DFT results

Q: What does DFT-r2SCAN give for tin on the gallium sublattice at the Ga-core 90° Shockley partial dislocation in gallium arsenide (GaAs) [F-43m, no. 216] (Burgers vector 1/6⟨112⟩, line along ⟨110⟩, glide plane (111), core structure: glide set, with the double-period reconstruction, one defect per 16.0 Å of line)?
A: The d_min(Sn–X) in bulk, X = any neighboring atom, charge state +1 is 2.60 angstrom and the Löwdin charge of Sn in the bulk, charge state +1 is 0.50 e.

Q: What does DFT-r2SCAN give for Sn_Si at the C core of the 90° Shockley partial dislocation in silicon carbide (SiC) [F-43m, no. 216] (Burgers vector 1/6⟨112⟩, line along ⟨110⟩, glide plane (111), core structure: glide set, with the double-period reconstruction, one defect per 12.3 Å of line)?
A: The shortest interatomic distance to Sn at the core in charge state 0 is 2.10 angstrom, the q_Löwdin(Sn) at the dislocation core, defect charge q = 0 is 1.09 e, the core-centre distance of the minimum-energy site, charge 0 is 3.6 angstrom and the excess Voronoi cell volume in the defect-free core at its preferred segregation site (charge state 0) is 6.6 %.

Q: What does DFT-r2SCAN give for an extra Sn atom in amorphous Si2N2O (charge 0, mean over cells' lowest sites) (remark: this method missed its lab check; a learned potential made the glass; the guest binds to a flaw of the glass in some cells)?
A: The nearest-neighbor distance of Sn is 2.18 angstrom.

Q: What does DFT-PBEsol give for Sn substituting for Mo at a ⟨100⟩ edge dislocation in molybdenum (Mo) [Im-3m, no. 229] (b = ⟨100⟩, ξ ∥ ⟨011⟩, (011) glide plane, defect repeated periodically every 8.9 Å along the line)?
A: The nearest-neighbor distance of Sn in the bulk is 2.78 angstrom and the Lowdin charge of Sn, bulk is -0.34 e.